At the r2SCAN+rVV10 level, Co2PtSe6 [C2/m] shows a Co 3d PDOS per atom integrated over occupied states of 7.7, a centre of gravity of the occupied Co 3d states with respect to the Fermi energy of -1.66 eV, a Pt 5d PDOS per atom integrated over occupied states of 8.4, a centre of gravity of the occupied Pt 5d states with respect to the Fermi energy of -4.09 eV, a Se 4p PDOS per atom integrated over occupied states of 4.3 and a centre of gravity of the occupied Se 4p states with respect to the Fermi energy of -3.34 eV.
At the r2SCAN+rVV10 level, Y4Sb2PSe [P2/m] shows an Y 4d PDOS per atom integrated over occupied states of 2.0, a Sb 5s PDOS per atom integrated over occupied states of 1.5, a centre of gravity of the occupied Sb 5s states with respect to the Fermi energy of -9.61 eV, a Sb 5p PDOS per atom integrated over occupied states of 3.9, a centre of gravity of the occupied Sb 5p states with respect to the Fermi energy of -2.69 eV and a P 3p PDOS per atom integrated over occupied states of 4.0.
According to r2SCAN, La4CoIn12 [Im-3m, No. 229] has a La 5d PDOS per atom integrated over occupied states of 2.5, a centre of gravity of the occupied La 5d states with respect to the Fermi energy of -2.12 eV, a La 4f PDOS per atom integrated over occupied states of 0.1, a centre of gravity of the occupied La 4f states with respect to the Fermi energy of -1.21 eV, a Co 3d PDOS per atom integrated over occupied states of 8.0 and a centre of gravity of the occupied Co 3d states with respect to the Fermi energy of -1.50 eV.
According to r2SCAN+rVV10, Cs2AcScTe4 [P2/m, No. 10] has a Cs 5p PDOS per atom integrated over occupied states of 6.0, a VBM-referenced center of mass of the occupied Cs 5p partial DOS of -8.69 eV, a Sc 3d PDOS per atom integrated over occupied states of 1.6, a VBM-referenced center of mass of the occupied Sc 3d partial DOS of -1.59 eV, an Ac 6d PDOS per atom integrated over occupied states of 1.9 and an Ac 5f PDOS per atom integrated over occupied states of 0.4.
At the r2SCAN+rVV10 level, Ba6AsP2Cl3 [C2/m, No. 12] shows a Ba 5p PDOS per atom integrated over occupied states of 6.0, a VBM-referenced center of mass of the occupied Ba 5p partial DOS of -12.80 eV, an As 4s PDOS per atom integrated over occupied states of 1.8, a VBM-referenced center of mass of the occupied As 4s partial DOS of -8.24 eV, an As 4p PDOS per atom integrated over occupied states of 5.0 and a VBM-referenced center of mass of the occupied As 4p partial DOS of -0.29 eV.
At the r2SCAN level, Zr3RuGa3 [C2/m, No. 12] shows a Zr 4d PDOS per atom integrated over occupied states of 2.9, a centre of gravity of the occupied Zr 4d states with respect to the Fermi energy of -1.69 eV, a Ru 4d PDOS per atom integrated over occupied states of 7.4, a centre of gravity of the occupied Ru 4d states with respect to the Fermi energy of -2.30 eV, a Ga 4s PDOS per atom integrated over occupied states of 1.1 and a centre of gravity of the occupied Ga 4s states with respect to the Fermi energy of -6.76 eV.
According to r2SCAN, NbMnRuAl [F-43m, No. 216] has a Nb 4d PDOS per atom integrated over occupied states of 4.3, a centre of gravity of the occupied Nb 4d states with respect to the Fermi energy of -2.85 eV, a Mn 3d PDOS per atom integrated over occupied states of 5.7, a centre of gravity of the occupied Mn 3d states with respect to the Fermi energy of -2.77 eV, a Ru 4d PDOS per atom integrated over occupied states of 7.4 and a centre of gravity of the occupied Ru 4d states with respect to the Fermi energy of -2.93 eV.
According to r2SCAN, La2CuAgAs2O2 [P-4m2, No. 115] has a La 5d PDOS per atom integrated over occupied states of 1.4, a centre of gravity of the occupied La 5d states with respect to the Fermi energy of -3.75 eV, a La 4f PDOS per atom integrated over occupied states of 0.2, a centre of gravity of the occupied La 4f states with respect to the Fermi energy of -2.77 eV, a Cu 3d PDOS per atom integrated over occupied states of 9.7 and a centre of gravity of the occupied Cu 3d states with respect to the Fermi energy of -2.73 eV.